Simulation summary

- PdMnTi2Sb2 [R3m]: DFT (r2SCAN) E_form -0.53 eV/atom
- Fr2LiLuI6 [Fm-3m]: r²SCAN+rVV10 E_form -1.62 eV/atom
- AuGeTe [Pmn2_1]: r²SCAN+rVV10 E_form -0.02 eV/atom
- Y3GaO [Cmcm]: DFT (r2SCAN) E_form -1.58 eV/atom
- Pd2CaGe2 [I4/mmm]: DFT (r2SCAN) E_form -0.73 eV/atom
- Sn5Li2 [P4/mbm]: DFT (r2SCAN) E_form -0.15 eV/atom
- Zr3TiAu4 [P4mm]: DFT (r2SCAN) E_form -0.55 eV/atom
- Rb2NpCl8 [P-1]: r²SCAN+rVV10 E_form -1.92 eV/atom
- C12H11N5O [P2_1]: r²SCAN+rVV10 E_form 0.01 eV/atom
- Cu4P3O12 [P-1]: DFT (r2SCAN) E_form -1.61 eV/atom
- Se2Cl2 [P21/c]: r²SCAN+rVV10 E_form -0.29 eV/atom
- V6FeSb3O24 [R3]: r²SCAN+U E_form -2.06 eV/atom
- LaCe3O4 [Pm-3m]: r²SCAN+U E_form -3.16 eV/atom
- KAcO2 [R-3m]: DFT (r2SCAN) E_form -2.77 eV/atom
- Li4MnV3P4O16 [Pm]: r²SCAN+U E_form -2.54 eV/atom
- Sr2In2Sn3 [C2/m]: DFT (r2SCAN) E_form -0.48 eV/atom